With r2SCAN+rVV10, we obtain for the (312) surface of Pa2Os in I4/mcm an E_surf of 2.03 J m⁻².
With r2SCAN+D4, we obtain for the (100) surface of W₂O₃I₄ in C2/m, no. 12 an E_surf of 0.11 J m⁻².
With DFT-r2SCAN, we obtain for the (10-12) surface of AlTi2V2N3 in P63/mmc an E_surf of 1.97 J m⁻².
Calculations on the (112̄0) surface of AlSc₃O₆ in R3̄, no. 148 with DFT-r2SCAN yield an E_surf of 1.65 J m⁻².